Computed values

MS1 gives Sr$_{2}$AgHgBi$_{2}$ (space group P3m1) a density of states within about 0.4 eV of the Fermi level of 0.255 states/eV per atom. r2SCAN-L gives Ti$_{4}$SnS$_{6}$Se$_{4}$ (space group P3m1) (pressure: 0.5 GPa) a density of states within about 0.4 eV of the Fermi level of 0.270 states/eV per atom. LDA gives Rh$_{4}$AuMg$_{3}$ (space group P4/mmm) a density of states within about 0.4 eV of the Fermi level of 0.888 states/eV per atom. LDA gives SrCuMnGe$_{2}$ (space group F222) (I$\bar{4}$m2-ordered) a density of states within about 0.4 eV of the Fermi level of 0.527 states/eV per atom, a spin polarisation near the Fermi level of -3.28 % and a largest spin moment on one atom of 3.164 μB.